{"compound": "the gas-phase reaction Ag(hfac)(py) → Ag(hfac) + pyridine", "system": "hfac: hexafluoroacetylacetonato, py: pyridine", "method": "a collision-limit estimate on ωB97M-V//PBE0-D3(BJ)", "remark": "not checked against measurements", "log10 k_∞ (s⁻¹), upper bound, 200 °C": 6.1, "log10 k_∞ (s⁻¹), upper bound, 300 °C": 8.3, "log10 k_∞ (s⁻¹), upper bound, 400 °C": 9.8}
{"compound": "gas-phase reaction MoF2(OH)3 → MoF2(OH)2 + OH", "method": "a collision-limit estimate on PBE0-D3(BJ)", "remark": "not checked against measurements", "log10 k_∞ (s⁻¹), upper bound, 200 °C": -17.7, "log10 k_∞ (s⁻¹), upper bound, 300 °C": -11.4, "log10 k_∞ (s⁻¹), upper bound, 400 °C": -6.9}
{"compound": "gas-phase reaction SbEt → Sb + Et", "method": "a collision-limit estimate on CCSD(T)//PBE0-D3(BJ)", "remark": "not checked against measurements", "log10 k_∞ (s⁻¹), upper bound, 200 °C": -3.9, "log10 k_∞ (s⁻¹), upper bound, 300 °C": -0.3, "log10 k_∞ (s⁻¹), upper bound, 400 °C": 2.2}
{"compound": "gas-phase reaction InH2(CF3) → InH2 + CF3", "method": "a collision-limit estimate on PBE0-D3(BJ)", "remark": "not checked against measurements", "log10 k_∞ (s⁻¹), upper bound, 200 °C": -10.2, "log10 k_∞ (s⁻¹), upper bound, 300 °C": -5.5, "log10 k_∞ (s⁻¹), upper bound, 400 °C": -2.1}
{"compound": "gas-phase reaction Pd(dmamp)2 → Pd(dmamp) + dmamp", "system": "dmamp: 1-dimethylamino-2-methyl-2-propoxo", "method": "a collision-limit estimate on PBE0-D3(BJ)", "remark": "not checked against measurements", "log10 k_∞ (s⁻¹), upper bound, 200 °C": -18.9, "log10 k_∞ (s⁻¹), upper bound, 300 °C": -11.6, "log10 k_∞ (s⁻¹), upper bound, 400 °C": -6.4}
{"compound": "gas-phase reaction InCl(NH2)2 → In(NH2)2 + Cl", "method": "a collision-limit estimate on CCSD(T)//PBE0-D3(BJ)", "remark": "not checked against measurements", "log10 k_∞ (s⁻¹), upper bound, 200 °C": -26.3, "log10 k_∞ (s⁻¹), upper bound, 300 °C": -18.8, "log10 k_∞ (s⁻¹), upper bound, 400 °C": -13.5}
{"compound": "gas-phase reaction Mo(NEtMe)6 → Mo(NEtMe)5 + NEtMe", "method": "a collision-limit estimate on ωB97M(2)//PBE0-D3(BJ)", "remark": "not checked against measurements; the functionals disagree widely", "log10 k_∞ (s⁻¹), upper bound, 200 °C": 2.6, "log10 k_∞ (s⁻¹), upper bound, 300 °C": 6.0, "log10 k_∞ (s⁻¹), upper bound, 400 °C": 8.4}
{"compound": "gas-phase reaction BiH2(OtBu) → BiH2 + OtBu", "method": "a collision-limit estimate on ωB97M-V//PBE0-D3(BJ)", "remark": "not checked against measurements", "log10 k_∞ (s⁻¹), upper bound, 200 °C": -6.5, "log10 k_∞ (s⁻¹), upper bound, 300 °C": -2.2, "log10 k_∞ (s⁻¹), upper bound, 400 °C": 0.8}
{"compound": "the gas-phase reaction MoOBr4 → MoBr4 + O", "method": "a collision-limit estimate on CCSD(T)//PBE0-D3(BJ)", "remark": "not checked against measurements", "log10 k_∞ (s⁻¹), upper bound, 200 °C": -32.2, "log10 k_∞ (s⁻¹), upper bound, 300 °C": -23.7, "log10 k_∞ (s⁻¹), upper bound, 400 °C": -17.7}
{"compound": "gas-phase reaction VCl3(OEt) → VCl3 + OEt", "method": "a collision-limit estimate on r2SCAN-D4//PBE0-D3(BJ)", "remark": "not checked against measurements", "log10 k_∞ (s⁻¹), upper bound, 200 °C": -17.8, "log10 k_∞ (s⁻¹), upper bound, 300 °C": -11.2, "log10 k_∞ (s⁻¹), upper bound, 400 °C": -6.7}
{"compound": "gas-phase reaction YCp3(AsH3) → YCp3 + AsH3", "method": "a collision-limit estimate on r2SCAN-D4//PBE0-D3(BJ)", "remark": "not checked against measurements; at the collision or kT/h limit", "log10 k_∞ (s⁻¹), upper bound, 200 °C": 13.0}
{"compound": "gas-phase reaction TiBr(OMe)3 → TiBr(OMe)2 + OMe", "method": "a collision-limit estimate on r2SCAN-D4//PBE0-D3(BJ)", "remark": "not checked against measurements", "log10 k_∞ (s⁻¹), upper bound, 200 °C": -23.7, "log10 k_∞ (s⁻¹), upper bound, 300 °C": -16.0, "log10 k_∞ (s⁻¹), upper bound, 400 °C": -10.6}
{"compound": "gas-phase reaction YCl2(NCO) → YCl2 + NCO", "method": "a collision-limit estimate on r2SCAN-D4//PBE0-D3(BJ)", "remark": "not checked against measurements", "log10 k_∞ (s⁻¹), upper bound, 200 °C": -37.5, "log10 k_∞ (s⁻¹), upper bound, 300 °C": -27.7, "log10 k_∞ (s⁻¹), upper bound, 400 °C": -20.9}
{"compound": "gas-phase reaction Li(EtCp) → Li + EtCp", "method": "a collision-limit estimate on r2SCAN-D4//PBE0-D3(BJ)", "remark": "not checked against measurements", "log10 k_∞ (s⁻¹), upper bound, 200 °C": -18.5, "log10 k_∞ (s⁻¹), upper bound, 300 °C": -12.3, "log10 k_∞ (s⁻¹), upper bound, 400 °C": -7.9}
{"compound": "gas-phase reaction SnH2(NCMe) → SnH2 + MeCN", "system": "NCMe: acetonitrile", "method": "a collision-limit estimate on ωB97M-V//PBE0-D3(BJ)", "remark": "not checked against measurements", "log10 k_∞ (s⁻¹), upper bound, 200 °C": 10.1, "log10 k_∞ (s⁻¹), upper bound, 300 °C": 11.2, "log10 k_∞ (s⁻¹), upper bound, 400 °C": 11.9}
{"compound": "gas-phase reaction Al(OtBu)3 → Al(OtBu)2 + OtBu", "method": "a collision-limit estimate on r2SCAN-D4//PBE0-D3(BJ)", "remark": "not checked against measurements", "log10 k_∞ (s⁻¹), upper bound, 200 °C": -29.9, "log10 k_∞ (s⁻¹), upper bound, 300 °C": -20.9, "log10 k_∞ (s⁻¹), upper bound, 400 °C": -14.6}
{"compound": "the gas-phase reaction Ga(NH2) → Ga + NH2", "method": "a collision-limit estimate on r2SCAN-D4//PBE0-D3(BJ)", "remark": "not checked against measurements", "log10 k_∞ (s⁻¹), upper bound, 200 °C": -22.6, "log10 k_∞ (s⁻¹), upper bound, 300 °C": -15.9, "log10 k_∞ (s⁻¹), upper bound, 400 °C": -11.2}
{"compound": "gas-phase reaction HfCl3(hmds) → HfCl3 + hmds", "system": "hmds: bis(trimethylsilyl)amido", "method": "a collision-limit estimate on ωB97M(2)//PBE0-D3(BJ)", "remark": "not checked against measurements", "log10 k_∞ (s⁻¹), upper bound, 200 °C": -33.2, "log10 k_∞ (s⁻¹), upper bound, 300 °C": -23.8, "log10 k_∞ (s⁻¹), upper bound, 400 °C": -17.2}
{"compound": "gas-phase reaction Hf(MeCp)(OEt)3 → Hf(MeCp)(OEt)2 + OEt", "method": "a collision-limit estimate on CCSD(T)//PBE0-D3(BJ)", "remark": "not checked against measurements", "log10 k_∞ (s⁻¹), upper bound, 200 °C": -32.7, "log10 k_∞ (s⁻¹), upper bound, 300 °C": -23.4, "log10 k_∞ (s⁻¹), upper bound, 400 °C": -16.9}
{"compound": "gas-phase reaction GeCl3(Me-amd) → GeCl3 + Me-amd", "system": "Me-amd: N,N'-dimethylacetamidinato", "method": "a collision-limit estimate on PBE0-D3(BJ)", "remark": "not checked against measurements", "log10 k_∞ (s⁻¹), upper bound, 200 °C": -14.2, "log10 k_∞ (s⁻¹), upper bound, 300 °C": -8.2, "log10 k_∞ (s⁻¹), upper bound, 400 °C": -4.0}
{"compound": "gas-phase reaction GaMe3(NMe3) → GaMe3 + NMe3", "method": "a collision-limit estimate on ωB97M-V//PBE0-D3(BJ)", "remark": "not checked against measurements", "log10 k_∞ (s⁻¹), upper bound, 200 °C": 9.3, "log10 k_∞ (s⁻¹), upper bound, 300 °C": 10.8, "log10 k_∞ (s⁻¹), upper bound, 400 °C": 11.9}
{"compound": "the gas-phase reaction SnMe4 → SnMe3 + Me", "method": "a collision-limit estimate on ωB97M(2)//PBE0-D3(BJ)", "remark": "not checked against measurements", "log10 k_∞ (s⁻¹), upper bound, 200 °C": -14.2, "log10 k_∞ (s⁻¹), upper bound, 300 °C": -8.4, "log10 k_∞ (s⁻¹), upper bound, 400 °C": -4.4}
{"compound": "the gas-phase reaction Li(NEtMe) → Li + NEtMe", "method": "a collision-limit estimate on CCSD(T)//PBE0-D3(BJ)", "remark": "not checked against measurements", "log10 k_∞ (s⁻¹), upper bound, 200 °C": -10.9, "log10 k_∞ (s⁻¹), upper bound, 300 °C": -6.1, "log10 k_∞ (s⁻¹), upper bound, 400 °C": -2.8}
{"compound": "the gas-phase reaction [Ag(OMe)]2 → 2 Ag(OMe)", "method": "a collision-limit estimate on r2SCAN-D4//PBE0-D3(BJ)", "remark": "not checked against measurements", "log10 k_∞ (s⁻¹), upper bound, 200 °C": -0.1, "log10 k_∞ (s⁻¹), upper bound, 300 °C": 3.1, "log10 k_∞ (s⁻¹), upper bound, 400 °C": 5.3}